Compound; Symmetry; Functional; Result
HoIn2; Cmmm; DFT-r2SCAN; compression modulus 63 GPa
trigonal HfTaN (hafnium tantalum nitride); P3m1, #156; DFT-r2SCAN; magnetization M 0.0 μB/atom